LaY₅Sc₂O₁₂ (#1), at 6 GPa | PBEsol | mean atomic volume 13.7 Å³/atom